B2 CuPd / GGA-PBEsol (remark: without LO-TO splitting) / highest optical phonon frequency at Γ: 223 cm⁻¹
Ga3In3P4Sb2 [No. 156] / GAM (remark: without LO-TO splitting) / highest optical phonon frequency at Γ: 346 cm⁻¹
RhTlRb2F6 [No. 225] / GGA-PBEsol (remark: without LO-TO splitting) / highest optical phonon frequency at Γ: 510 cm⁻¹
In4NSbPAs [No. 8], -0.75% uniaxial strain along [010] / PET-OMat-S+D3(BJ) (machine-learned potential) (remark: without LO-TO splitting) / highest optical phonon frequency at Γ: 477 cm⁻¹
Al2GaLa2Ge [No. 187], +1% biaxial strain in the (0001) plane / r²SCAN (remark: without LO-TO splitting) / highest optical phonon frequency at Γ: 333 cm⁻¹
CdHg4SSe4 [Imm2] / GGA-PBEsol (remark: without LO-TO splitting) / highest optical phonon frequency at Γ: 233 cm⁻¹
Hf2KN3 [No. 164] / GGA-PBEsol (remark: without LO-TO splitting) / highest optical phonon frequency at Γ: 630 cm⁻¹
Fe2CaSi2 [No. 139] / r²SCAN (remark: without LO-TO splitting) / highest optical phonon frequency at Γ: 368 cm⁻¹